| crystal | symmetry | functional | magnetic moment [μB per atom] |
|---|---|---|---|
| Ta2Be3Sb | #194 | DFT (r2SCAN) | 0.00 |
| AlCrO2(OH)2 | #7 | DFT (PBE) | 0.00 |
| ZrIrSb | Pnma | r2SCAN+rVV10 | 0.00 |
| K2TlAc3Se6 | #12 | r2SCAN+rVV10 | 0.00 |
| Ti5Te4 | I4/m | DFT (PBE) | 0.00 |
| H3PO2 | Cmc21 | r2SCAN+rVV10 | 0.00 |
| LiBS2O8 | Pc | DFT (r2SCAN) | 0.00 |
| Ac2CoMnO6 | P4/mmm | r2SCAN+U | 0.60 |